- GaAs in F-43m, Ni on the Ga sublattice at the As-terminated core of the Frank partial dislocation of vacancy character, partial with b = 1/3⟨111⟩ bounding a (111) stacking fault, ξ ∥ ⟨110⟩, lowest-energy core of those found, 1 defect per 16.0 Å of line length: dielectric-dependent r2SCAN hybrid on r2SCAN geometries (remark: the same calculation in r2SCAN missed its lab check in Si; includes the potential of a charged line, which depends on the cell) segregation energy to the dislocation for charge state -1, sign chosen so that positive means attraction 0.46 eV
- SiC in P6<sub>3</sub>mc, Ni interstitial at the C-core 90° basal Shockley partial dislocation, 4H polytype, Burgers vector 1/3⟨1-100⟩, line along ⟨11-20⟩, glide plane (0001), core structure: glide set, with the single-period reconstruction, one defect per 12.3 Å of line: HSE06 on r2SCAN geometries (remark: the same calculation in r2SCAN missed its lab check in Si; the clean core has a lower form, which was corrected for) defect–dislocation binding energy at E<sub>F</sub> = E<sub>V</sub> + 0.51 eV, positive for attraction 1.81 eV, defect–dislocation binding energy at E<sub>F</sub> = E<sub>V</sub> + 2.61 eV, positive for attraction 2.00 eV
- Si in Fd-3m, interstitial manganese atom at a 90° Shockley partial dislocation, Burgers vector 1/6⟨112⟩, line along ⟨110⟩, glide plane (111), core structure: glide set, with the single-period reconstruction, one defect per 15.4 Å of line: r2SCAN meta-GGA (remark: this method missed its lab check; the clean core has a lower form, which was corrected for) defect–dislocation binding energy at E<sub>F</sub> = E<sub>V</sub> + 0.08 eV, positive for attraction 0.45 eV, defect–dislocation binding energy at E<sub>F</sub> = E<sub>V</sub> + 0.59 eV, positive for attraction 0.60 eV